Simulation summary

Task: estimate the r2SCAN on r2SCAN+rVV10 geometries result for a surface Ta atom (bonded to 5 N, and to Si of the adsorbate; 0.6 Å below the adsorbate-free surface's top heavy atom) beside reacted SiMe3Cl (split into C3H9Si (on Ta) and Cl (on Ta)) on clean c-TaN(100) with a distorted structure (coverage 0.65 × 10¹⁴ cm⁻²) (remark: the thin slab distorts; the surface is metastable, as it has a lower form; other products may be lower).
Answer: Bader charge of Ta (ground state) 1.79 e and Bader charge of Ta (with the core hole, counting its charge) 1.23 e